First-principles data

Q: What does r2SCAN meta-GGA give for orthorhombic Al₂ScTe₄ (Imma)?
A: The ΔEf is -0.73 eV atom⁻¹.